[r2SCAN ΔSCF] melt-quenched amorphous InGaZnO₄ (quench rate 3 K/ps), O atom (neighbours Ga at 1.74 Å (which has 3 O), Zn at 1.95 Å (4 O), Zn at 2.00 Å (4 O); 3.03 Å from the defect) at an O vacancy (charge +2; the missing O was bonded to 1 In, 1 Ga and 1 Zn; nearest metals Zn at 2.2 Å, Ga at 2.5 Å, In at 2.7 Å, Ga at 3.2 Å and In at 3.4 Å) (remark: not checked against measurements; a learned potential made the glass; without the cell's charged background, about 0.2 eV higher per unit of positive charge): ΔEB(O 1s) with respect to the pristine-film O average = 0.48 eV
[HSE06 ΔSCF on r2SCAN+rVV10 geometries] SiO₂(101) (α-cristobalite, single SiOH: 4.9 nm⁻²), O atom (in C6H18N3O3Sn; bonded to O and C; accepting an H bond from O) of the adsorbed product of the step O-Sn(NMe2)3* + O3 → O-Sn(NMe2)2(NMeCH2-OOOH)* (earlier: Sn(NMe2)4 binds at O-H and loses NMe2 as HNMe2), coverage 0.61 × 10¹⁴ cm⁻² (remark: not checked against measurements; the product may have lower forms; less sure, as electrons probably drifted into a level that the hole pulls down): O 1s binding energy shift relative to O bonded to O in gas-phase O₃ = -2.30 eV
[r2SCAN ΔSCF on r2SCAN+rVV10 geometries] hydroxylated monoclinic HfO2(-111), with 2.3 terminal OH and 2.3 bridging OH per nm², O atom (in HHfI2O; bonded to H and Hf, and to Hf of the surface) of the adsorbed product of the step O-HfI3* + H2O → O-HfI2(OH)* + HI (earlier: HfI4 binds at O-H and loses I as HI), coverage 0.76 per nm² (remark: not checked against measurements; the product may have lower forms): shift in O 1s core ionisation energy relative to oxygen attached to 2 H in H₂O gas = -2.98 eV, initial-state contribution to the oxygen 1s chemical shift from oxygen with 2 bonded hydrogen neighbours in H₂O vapour = 0.42 eV, final-state contribution to the O 1s core-level shift relative to O bonded to 2 H in gas-phase H₂O = -3.40 eV
[HSE06 ΔSCF on r2SCAN geometries] amorphous In-Ga-Zn oxide (In:Ga:Zn = 1:1:2), O atom (of a hydroxyl; neighbours Ga at 1.95 Å (which has 4 O), Zn at 2.01 Å (4 O), In at 2.35 Å (5 O); H at 0.981 Å; 0.98 Å from the defect) at interstitial H (charge +1; as a hydroxyl; nearest metals Ga at 2.5 Å, Zn at 2.6 Å, Zn at 2.6 Å, Ga at 2.7 Å and In at 2.7 Å) (remark: a learned potential made the glass; without the cell's charged background, about 0.2 eV higher per unit of positive charge): ΔEB(O 1s) with respect to the pristine-film O average = 1.83 eV